With DFT (r2SCAN), we obtain for intermetallic Ta2RhIrSn2 (Pm) a stiffness matrix element C11 of 298 GPa, a stiffness matrix element C12 of 136 GPa, a stiffness matrix element C13 of 132 GPa, a stiffness matrix element C22 of 299 GPa, a stiffness matrix element C23 of 131 GPa and a stiffness matrix element C33 of 303 GPa. Calculations on the lanthanum gallium silicide La2Ga2Si (C2/m) with DFT (r2SCAN) yield a 450 nm reflectance of 45 %, a 550 nm reflectance of 48 %, a 633 nm reflectance of 50 % and a 650 nm reflectance of 51 %. With r²SCAN+rVV10, we obtain for ZnIn2Te3Se (P1) a stiffness matrix element C24 of 3.3 GPa, a stiffness matrix element C25 of 0.0 GPa, a stiffness matrix element C26 of -3.1 GPa, a stiffness matrix element C34 of 3.2 GPa, a stiffness matrix element C35 of 3.0 GPa and a stiffness matrix element C36 of -0.9 GPa. With r²SCAN+rVV10, we obtain for Tl3OBr (P63/mmc) a valence-band hole effective mass within the ab plane of 0.34 m_e and a mh* along c of 0.88 m_e.